Simulation summary

O interstitial near the SiO2/4H-SiC(11-20) interface, 1.4 Å into the 4H-SiC from interface 1, bonded to 2 Si at charge +2, bonded to 3 Si at charge -2 | hybrid DFT (HSE06) (remark: one site in one model; includes a wider rearrangement of the stack; the defect moves or rebonds away from this site; this method missed its lab check) | effective correlation energy U (charge -1): -0.49 eV
interstitial H near SiO2 on Si-strained Si0.75Ge0.25(110), 4.3 Å inside a-SiO2 from interface 1, Si coordination number 1 (q = +1) and 1 (q = -1) | DFT (r2SCAN) (remark: one site in one model; its rebonding leaves an atom further out short of a bond; the same calculation in HSE06 missed its lab check) | effective correlation energy U (charge 0): -2.36 eV
interstitial H near the Al2O3–InAs(001) interface (In-terminated InAs), 2.0 Å into the InAs from interface 2, the lower cation-terminated (001) face of InAs against Al2O3, bonded to 1 As at charge +1, bonded to 1 In at charge -1 | hybrid DFT (HSE06) (remark: one site in one model; includes a wider rearrangement of the stack; not converged with the cell's size; this method missed its lab check) | effective correlation energy U (charge 0): -1.10 eV
interstitial hydrogen near the interfaces of SiO2 with the two polar faces of Al0.25Ga0.75N, 0.0 Å into the amorphous SiO2 from interface 2, the N face, (000-1), of Al0.25Ga0.75N against SiO2, bonded to 1 O at charge +1, bonded to 1 N at charge -1 | TASK (remark: one site in one model; the H stays a proton, with its electrons on the stack's own atoms; its depth differs with its charge; the same calculation in HSE06 missed its lab check) | effective correlation energy U (charge 0): 0.30 eV
a P vacancy near the interface of HfO2 on In-terminated InP(001), 2.0 Å into the InP from interface 2, the lower cation-terminated (001) face of InP against HfO2, at a site bonded to 4 In | DFT (r2SCAN) (remark: one site in one model; includes a wider rearrangement of the stack; the same calculation in HSE06 missed its lab check) | effective correlation energy U (charge +1): 0.90 eV | effective correlation energy U (charge 0): 0.06 eV | effective correlation energy U (charge -1): 0.50 eV
interface-adjacent H interstitial in the Al2SiO5/GaN(0001) heterostructure, Al2SiO5 on N-face GaN(000-1), interface 2, 5.1 Å deep in the GaN, 1 N neighbours for q = +1, 3 Ga for q = -1 | TASK (remark: one site in one model; the same calculation in HSE06 missed its lab check) | effective correlation energy U (charge 0): -2.59 eV
Si-site vacancy near SiO2 on Si(001), model #3, Δz = 3.4 Å into Si from interface 1, site with coordination 4 (all Si) | TASK (remark: one site in one model; a nearby site is lower; a lower state of another sort isn't counted; includes a wider rearrangement of the stack; the same calculation in HSE06 missed its lab check) | effective correlation energy U (charge -1): 0.47 eV
O2 interstitial in amorphous InGaZnO4 with a low mass density of 4.75 g cm⁻³, adjacent to a void, where the 0 charge state is a spin-triplet O2 molecule with one O coordinated to Zn at 2.42 Å and the other to no cation | DFT (r2SCAN) (remark: a learned potential made the glass; not checked against measurements, and a related check on crystals missed; one site in one model; in a larger cell the conduction band may take its electrons) | effective correlation energy U: 0.00 eV
a Ga vacancy near the interface of pseudomorphic Al0.25Ga0.75N on GaN(0001), 3.6 Å into the GaN from interface 1, the Ga face, (0001), of GaN against Al0.25Ga0.75N, at a site bonded to 4 N | hybrid DFT (HSE06) (remark: one site in one model; the defect moves or rebonds away from this site; includes a wider rearrangement of the stack; this method missed its lab check) | effective correlation energy U (charge +3): 0.78 eV
interface-adjacent H interstitial in the HfO2/GaN(0001) heterostructure, HfO2 on N-face GaN(000-1), interface 2, 0.1 Å deep in the GaN, 1 N neighbours for q = +1, 3 Hf for q = -1 | HISS (remark: one site in one model; includes a wider rearrangement of the stack; the H stays a proton, with its electrons on the stack's own atoms; not converged with the cell's size; the same calculation in HSE06 missed its lab check) | effective correlation energy U (charge 0): -3.19 eV
interstitial-type Si defect near the boundary of a SiO2 layer on Si3N4, 2.4 Å from interface 1 inside amorphous Si3N4, coordinated by 2 N + 1 O + 1 Si in the +2 charge state and by 2 N + 1 Si in the -2 state | hybrid DFT (HSE06) (remark: one site in one model; includes a wider rearrangement of the stack; the defect moves or rebonds away from this site; this method missed its lab check) | effective correlation energy U (charge +1): 0.70 eV
interstitial O near SiO2 on Si-strained Si0.5Ge0.5(001), 0.8 Å from interface 2 inside Si0.5Ge0.5, charge-dependent bonding: 2 Si at 0, 2 Si at -2 | hybrid DFT (HSE06) (remark: one site in one model; the defect moves or rebonds away from this site; not converged with the cell's size; its depth differs with its charge; this method missed its lab check) | effective correlation energy U (charge -1): -2.37 eV
Si vacancy near the interface of HfO2/SiO2 on Si (110), 4.4 Å into the Si from interface 4, the lower (110) face of Si against SiO2, at a site bonded to 4 Si | TASK (remark: one site in one model; a nearby site is lower; a lower state of another sort isn't counted; a broken-symmetry spin state; the same calculation in HSE06 missed its lab check) | effective correlation energy U (charge +1): 0.46 eV | effective correlation energy U (charge 0): 0.65 eV | effective correlation energy U (charge -1): 0.35 eV
interstitial H near the Si3N4/Si(111) interface, Δz = 2.4 Å into Si from interface 2, 1 Si bonded in the +1 state, 1 Si in the -1 state | DFT (r2SCAN) (remark: one site in one model; the same calculation in HSE06 missed its lab check) | effective correlation energy U (charge 0): -0.49 eV
oxygen vacancy near the GeO2/Ge(001) interface, a-GeO2 side, 0.9 Å from interface 2, site with 2 Ge nearest neighbors | DFT (r2SCAN) (remark: one site in one model; the same calculation in HSE06 missed its lab check) | effective correlation energy U (charge 0): 3.43 eV | effective correlation energy U (charge -1): -1.13 eV
interstitial O in amorphous In-Ga-Zn oxide (In:Ga:Zn = 1:3:2), at a site where it rests at charge 0 as a peroxide ion, with O bonded to Ga at 1.88 Å, Zn at 2.05 Å, and O bonded to Zn at 2.13 Å, In at 2.21 Å | hybrid DFT (HSE06) (remark: a learned potential made the glass; not checked against measurements, and a related check on crystals missed; a single hole may be bound too weakly; one site in one model; includes a lasting rearrangement of the glass) | effective correlation energy U: -0.89 eV
interstitial oxygen close to the interface of o-Hf0.5Zr0.5O2(100) with amorphous Al2O3, 4.7 Å into the orthorhombic Hf0.5Zr0.5O2 from interface 2, bonded to 1 Hf + 2 Zr at charge 0, bonded to 2 Hf + 2 Zr at charge -2 | TASK (remark: one site in one model; the defect moves or rebonds away from this site; its depth differs with its charge; the same calculation in HSE06 missed its lab check) | effective correlation energy U (charge -1): -0.87 eV
Si vacancy near the HfO2/Si(001) interface, 1.6 Å into the Si from interface 2, the lower (001) face of Si against HfO2, at a site bonded to 4 Si | HISS (remark: one site in one model; a nearby site is lower; a lower state of another sort isn't counted; includes a wider rearrangement of the stack; not converged with the cell's size; a charge may be bound only by the small cell; the same calculation in HSE06 missed its lab check) | effective correlation energy U (charge -1): 0.90 eV
V_O near the a-Al2O3/a-SiO2 interface, a-Al2O3 side, 3.2 Å from interface 2, site with 3 Al nearest neighbors | HISS (remark: one site in one model; not converged with the cell's size; an unsure charge correction; a lower structure may be missing; the same calculation in HSE06 missed its lab check) | effective correlation energy U (charge +1): -1.13 eV
arsenic on the aluminum site near the interface of Al2O3 on cation-terminated In0.5Ga0.5As(001), 1.5 Å into the amorphous Al2O3 from interface 1, the upper cation-terminated (001) face of In0.5Ga0.5As against Al2O3, at a site bonded to 4 O | TASK (remark: one site in one model; includes a wider rearrangement of the stack; not converged with the cell's size; the same calculation in HSE06 missed its lab check) | effective correlation energy U (charge -1): 0.05 eV
N on O's site near the interface of amorphous Al2O3 on amorphous InGa3Zn2O8, 1.8 Å into the amorphous Al2O3 from interface 1, at a site bonded to 2 Al + 1 Ga | HISS (remark: one site in one model; the same calculation in HSE06 missed its lab check) | effective correlation energy U (charge 0): 0.87 eV
an O vacancy near the interface of amorphous La2O3 on amorphous HfO2, 2.2 Å into the amorphous HfO2 from interface 2, at a site bonded to 4 Hf | DFT (r2SCAN) (remark: one site in one model; the same calculation in HSE06 missed its lab check) | effective correlation energy U (charge 0): 0.74 eV | effective correlation energy U (charge -1): 0.04 eV
Ge vacancy near the HfO2/Ge(001) interface, 0.5 Å into the Ge from interface 1, the upper (001) face of Ge against HfO2, at a site bonded to 2 Ge + 2 O | HISS (remark: one site in one model; includes a wider rearrangement of the stack; not converged with the cell's size; the same calculation in HSE06 missed its lab check) | effective correlation energy U (charge -1): 0.99 eV | effective correlation energy U (charge -2): -0.78 eV | effective correlation energy U (charge -3): 0.20 eV
O interstitial near the amorphous HfO2/amorphous In2O3 interface, 1.7 Å into the amorphous HfO2 from interface 2, bonded to 2 In + 1 O at charge +2, bonded to 2 Hf + 1 In at charge -2 | HISS (remark: one site in one model; includes a wider rearrangement of the stack; the defect moves or rebonds away from this site; not converged with the cell's size; the same calculation in HSE06 missed its lab check) | effective correlation energy U (charge -1): -0.89 eV